Simulation summary

LaCo2SiGe (I4mm, no. 107) by mBEEF → electronic DOS in a window of about ±0.2 eV centered on the Fermi energy 0.537 states/eV per atom
Pb3ZnSn2Te6 (Amm2) by HISS → calculated band gap 0.20 eV
SrMgPdZn (R3m) by WC → heat of formation -0.42 eV per atom
Lu2InSn3O6 (C2/m, no. 12), (010)-plane biaxial strain: -3% by HSE06 → cell volume per atom 15.9 Å^3/atom